Compound, Symmetry, Case, Theory, Remark, Result, expt.
HgCsBrI2, P21/m, "(110) face, thickness t = 10.2 Å", HSE, -, electron affinity 3.44 eV, -
CaIrO3-type MgSiO3, -, "point defect Ni_Si, site fraction 1/6", r²SCAN, -, calculated widest gap near the Fermi level 4.237 eV; calculated gap between filled and empty levels 1.325 eV, "undoped MgSiO3 (enstatite, Pbca): band gap 8.8 eV (300 K, normal-incidence specular reflectance)"
MgBeSn2As4, I-4, "(100) surface, 8.7 Å film", r²SCAN+D3(BJ), -, calculated smallest direct gap 0.884 eV, -
GaNiLa2Si2, Imm2, -, GGA-PBEsol, -, volume 20.8 Å³/atom, -
YMn2Si2, I4/mmm, "(100) surface, 5.8 Å film", optB86b-vdW, -, density of states within about 0.2 eV of the Fermi level 0.793 states/eV per atom; spin polarisation near the Fermi level -37.62 %; largest spin moment on one atom 2.556 μB, -
Pt2Ag, P21/m, "(100) surface, 8.1 Å film", HISS+SOC, doubtful: it includes the strain energy of another functional's geometry, surface energy 1.29 J/m2, -
AlGa2In2As3Sb2, Cm, -, r²SCAN, -, mean distance from Ga to its 4 nearest neighbours 2.566 Å; mean distance from In to its 4 nearest neighbours 2.709 Å, -
Hf2TaNbO8, Cmm2, "(010) surface, 10.2 Å film", HSE12s, doubtful: it includes the strain energy of another functional's geometry, surface energy 0.90 J/m2, -
geikielite (TiMgO3), -, "point defect W_Ti, site fraction 1/8", B1WC, -, calculated widest gap near the Fermi level 3.525 eV; calculated gap between filled and empty levels 0.000 eV; net spin moment of the cell 2 μB; largest spin moment on one atom 1.134 μB, "undoped TiMgO3 (geikielite, R-3): band gap 3.7 eV"
Rh2Si, Pnma, "(001) surface, 11.1 Å film", HSEsol, doubtful: it includes the strain energy of another functional's geometry, surface energy 2.60 J/m2, -
Au6PdMg2, C2/m, -, GGA-PBEsol, -, formation energy -0.39 eV/atom, -
Zr2Ni3CuGa2, P3m1, "(11-20) surface, 10.2 Å film", vdW-DF3-opt2, -, density of states within about 0.2 eV of the Fermi level 0.768 states/eV per atom, -
NaAg3ZrS4, P-43m, -, GGA-PBEsol, -, highest zone-centre vibration of the computed cell 372.8 cm⁻¹; longitudinal speed of sound in a polycrystal 3.706 km/s, -
CrB-type TaB, -, "point defect Nb_Ta, 7.14% Nb doping", HSE, -, density of states within about 0.4 eV of the Fermi level 0.177 states/eV per atom, -
Ti3Se4, P63/m, "point defect N_Se (6-fold site), site fraction 1/16", DFT-LDA, doubtful: it includes the strain energy of another functional's geometry, substitution energy 0.28 eV, -
La4Ag3Sn, I4/mmm, -, GGA-PBEsol, -, formation energy -0.37 eV/atom, -